Q: What does HSE give for Co₂₅Pb₂ (space group R3̄m) (well-separated dopants) (remark: doubtful: the cells may be in different spin or electronic states, so their differences needn't come from the stated change)?
A: The electronic density of states near the Fermi level (within about 0.4 eV) is 0.343 states/eV per atom, the spin polarization near E_F is -24.18 %, the net spin magnetization integrated over the cell is 45.35 μ_B and the highest spin moment of any atom is 2.082 μ_B.

Task: estimate the r2SCAN+SOC result for BaCa₄Se₅ (space group C2/m) (remark: doubtful: it includes the strain energy of another functional's geometry).
Answer: ΔE_f -2.30 eV atom⁻¹

Task: estimate the GGA-PBEsol result for a neutral vacancy on the Pd sublattice (VPd) in Pd₃Bi₂S₂ (space group I2₁3) (28 atoms/cell).
Answer: electronic density of states near the Fermi level (within about 0.4 eV) 0.316 states/eV per atom

Q: What does GGA-PBEsol give for B20 PtAl?
A: The electronic density of states near the Fermi level (within about 0.4 eV) is 0.233 states/eV per atom.

Q: What does r2SCAN+rVV10 give for Pt incorporated on the Sn sublattice (PtSn) in 4H-SnS₂ (space group P6₃mc) (1 of 8 replaced)?
A: The ΔE_sub is 0.11 eV.

Task: estimate the HSE result for Rb₂P₂MnS₆ (space group P2₁/c).
Answer: calculated band gap 3.31 eV

Q: What does r2SCAN+D3(BJ) give for a neutral vacancy on the Te sublattice (VTe) (next to 1 Hf and 2 Zr) in Hf₃ZrS₅Te₃ (space group Pm) (vs. pure elements, 24 atoms/cell)?
A: The energy of formation is 2.88 eV.

Task: estimate the MACE-MPA-0+D3(BJ) (machine-learned potential) result for a neutral Se vacancy (site 7 of 10) in Nb3Se5 (space group P1) (48-atom cell, Nb-rich).
Answer: energy of formation 1.62 eV

Q: What does GGA-PBEsol give for neutral Ga on the Sb site (GaSb) (site 5 of 5) in Ga₄AlSb₅ (space group Cm) (30 atoms/cell)?
A: The average outward displacement of the defect's nearest neighbors is -0.177 Å and the largest displacement of a host atom is 0.197 Å.

Q: What does HSE12s give for NaCNS(010) surface (space group Pnma) (film 10.0 angstroms in thickness)?
A: The calculated direct gap E_g,dir is 5.164 eV.

Q: What does DFT-LDA give for Hf₂Se₃ (space group P2₁/m)?
A: The electronic density of states near the Fermi level (within about 0.2 eV) is 0.315 states/eV per atom.

Q: What does r2SCAN+rVV10 give for a neutral Sc-on-Hf antisite in ScHf2Co4Si4 (space group C2/m) (33-atom cell)?
A: The electronic density of states near the Fermi level (within about 0.4 eV) is 0.605 states/eV per atom.